Simulation summary

According to DFT (r2SCAN), the (110) facet of N5Nb4 (#87) (thickness t = 9.7 Å) (remark: doubtful) has a work function Φ of 3.42 eV.

According to DFT (r2SCAN), the (10-10) surface of Ti6PtTe2 (P-62m) (6.2 Å film) has a surface energy σ of 1.29 J/m^2.